First-principles data

Ti diffusion along the coincidence interface of Cu(111) with Ti-terminated TiN(111), near-coincidence 4:3 cell, rotated through 30°, TiN layer under -2.4% and -2.4% in-plane strain by RPBE (remark: the same calculation in r2SCAN missed its lab check; an idealized interface; may depend on the cell's width) → energy barrier for migration along [-101] of the pair formed by Ti on a Cu site and a Cu vacancy 0.59 eV, energy barrier for migration along [1-21] of the pair formed by Ti on a Cu site and a Cu vacancy 0.59 eV